We ran SevenNet-0 (machine-learned potential) on K₂B₄BiPO₁₂ (P-1) and found that its G_H is 33.10 GPa, its E_Hill is 82.07 GPa, its maximum phonon frequency at Γ (simulation cell) is 1314 1/cm, its energy relative to the composition-weighted average of KB₂BiO₆ and KB₂PO₆ in their R-3 forms is 12.38 meV/atom, its ν_H is 0.240 and its longitudinal sound speed in the polycrystalline material is 5.101 km/s.

We ran PET-OMAD-S (machine-learned potential) on Ca₂Ir₄InGe₃ (P-4m2) and found that its G_H is 37.01 GPa, its E_Hill is 101.7 GPa, its second-order elastic constant C11 is 166.1 GPa, its second-order elastic constant C12 is 104.8 GPa, its second-order elastic constant C13 is 120.2 GPa and its second-order elastic constant C33 is 195.5 GPa.

We ran PET-MAD-S 1.6 (machine-learned potential) on Ba₂SrCaSe₂S₂ (P2/m) and found that its G_H is 29.97 GPa, its E_Hill is 74.14 GPa, its maximum phonon frequency at Γ (simulation cell) is 224.7 1/cm, its energy relative to the composition-weighted average of Ba₂SrCaSe₄ and Ba₂SrCaS₄ in their P2/m forms is 8.157 meV/atom, its ν_H is 0.237 and its longitudinal sound speed in the polycrystalline material is 4.536 km/s.

We ran PET-OMat-S (machine-learned potential) on Ta₅Ru₆Cu (Immm) and found that its G_H is 68.71 GPa, its E_Hill is 188.0 GPa, its ν_H is 0.368, its longitudinal sound speed in the polycrystalline material is 4.839 km/s, its shear sound speed (polycrystalline) is 2.210 km/s and its Debye temperature from elastic constants is 297.5 K.